formula; symmetry; case; functional; result
full-Heusler DyPd2Bi; -; compare: mixture; RPBE against the same mixture; E_RPBE(compound) − E_RPBE(competing-phase mixture) 74 meV/atom
Pt3HgTl2; P6/mmm; -; DFT (r2SCAN); "calculated density 15.35 g/cm3; energy above the lowest-energy combination of other phases 20 meV/atom; crystal binding energy relative to isolated atoms 3.75 eV/atom; DOS at the Fermi level 0.40 per eV per atom"
Tl2HgZnS4; P3m1; -; r²SCAN+rVV10; CBM effective mass 0.14 m₀
HgIn3; R-3m; -; PBEsol with the coupling to phonons; Sommerfeld coefficient 9.66 mJ/(mol K²)
Cu2OF3; R-3; -; DFT (r2SCAN); V/N 11 Å3/atom
Mo2O6·H2O; P2_1; -; r²SCAN+rVV10; static dielectric constant 11
Rb2LiYBr6 elpasolite; Fm-3m; -; DFT (r2SCAN); computed band gap 4.6 eV
Cs4NaThP3; C2/m; temperature: 300; Boltzmann equation in PET-MAD, on a structure that the potential relaxed and DFT didn't; "directionally averaged lattice contribution to the thermal conductivity at room temperature (MLFF + BTE) 0.35 W/(m K); maximum directional lattice thermal conductivity κ_lat at room temperature (BTE with MLIP force constants) 0.44 W/(m K); lattice thermal conductivity along the least conductive direction at room temperature (BTE, machine-learned potential) 0.29 W/(m K); highest-to-lowest directional ratio of lattice thermal conductivity κ_l at room temperature obtained by solving the BTE with a machine learning potential (MLP) 1.52; orientation-averaged phonon thermal conductivity at room temperature excluding phonon-isotope scattering (BTE with MLIP force constants) 0.35 W/(m K); MLIP-BTE average phonon linewidth normalized by frequency at room temperature 6.1 %"